Simulation summary

A Ge dopant on a Ga site (GeGa) in Ru3FeGa2 [P4/mmm, tetragonal] (1 in 8) was studied in PET-OMat-S (machine-learned potential), where its energy of substitution equals 0.0 eV.
Within PET-OMat-S+D3(BJ) (machine-learned potential), a Sn dopant on a Se site (SnSe) (site 2 of 3) in ZrSe3 [P21/m, monoclinic] (1 in 24) is found to have an energy of substitution of 0.4 eV.
Within SG4, a Ge dopant on an Al site (GeAl) (3-fold site) in YAl3C3 [P63/mmc, hexagonal] (1 in 24) is found to have an energy of substitution of 1.3 eV.
Within PBEsol, In substituting for Sn in WSnO4 [P213] (1 in 4) is found to have an energy of substitution of 1.0 eV.
A Ru dopant on a Hf site (RuHf) in cotunnite HfO2 (1 in 8) was studied in r²SCAN, where its energy of substitution equals 9.3 eV.
Within r2SCAN+rVV10, Pd substituting for Cu in LaCu2Al3 [P6/mmm] (1 in 18) is found to have an energy of substitution of -1.3 eV.
A P dopant on a C site (PC) (site 2 of 4) in Zr6NbMoC8 [C2/m, monoclinic] (1 in 24) was studied in HSE06 (remark: doubtful: it includes the strain energy of another functional's geometry), where its energy of substitution equals 0.0 eV.
A La dopant on a W site (LaW) in δ-WN (1 in 18) was studied in r²SCAN (remark: doubtful), where its energy of substitution equals -1.4 eV.